compound; symmetry; case; theory; remark; result
Pt3S2Se4; No. 12; freestanding sheet, 1-layer-thick film; LDA; -; ionization energy 6.0 eV
ZnCd2Sn3O6; No. 8; -; PBEsol; -; "harmonic mean of the directional hole effective masses 0.317 m0; mixing energy relative to CdSnO2 and ZnSnO2 in the Cm structure 9.029 meV per atom"
quaternary Heusler VFeCoAl; F-43m; (110) surface, 4.0 Å film; AM05; -; work function Φ 4.4 eV
CsAg2In2As3; P-4m2; Sn substituting for In, under -0.75% of biaxial strain in the (001) plane, 12.5% Sn; PBEsol; -; "unit cell dimension a 4.381 Å; unit cell dimension c 10.89 Å; average distance from the dopant site to its 8 nearest neighbors 2.964 Å; relative variation of the volume per atom 1.113 %"
LiInAg6O4; No. 166; -; PBE; -; incompressibility 61 GPa
GeSn5N8; No. 216; neutral N-site vacancy (V_N) (next to 1 Ge and 3 Sn), 28-atom host supercell; LAK; doubtful; "total magnetization of the cell 0.481 Bohr magnetons; largest atomic spin magnetic moment 0.077 Bohr magnetons"
Zintl phase NaTl (001); -; 7.5 Å thick film; PBEsol; doubtful; N(E) within ~0.2 eV of EF 0.600 states/eV per atom
MgCdZn4O5Cl; No. 1; dopants far apart; rVV10; doubtful: it includes the strain energy of another functional's geometry; pair interaction energy (negative = attractive) 0.091 eV
KAg2SbTe4; I-42m; (100) surface, 11.0 Å film; SevenNet-l3i5 (machine-learned potential); -; surface formation energy 0.1 J m⁻²
NiFeSb; No. 160; Au dopant on a Ni site (Au_Ni), 1 in every 8 substituted; r2SCAN; -; "unit cell dimension a 4.113 Å; unit cell dimension c 10.44 Å; average distance from the dopant site to its 8 nearest neighbors 2.688 Å; relative variation of the volume per atom 3.174 %"
perovskite-type LaRh3B; -; -; PBEsol; doubtful; N(E) within ~0.4 eV of EF 0.529 states/eV per atom
NiPdSi2; Pmn21; (100) surface, 8.5 Å film; AM05; doubtful: it includes the strain energy of another functional's geometry; surface formation energy 1.9 J m⁻²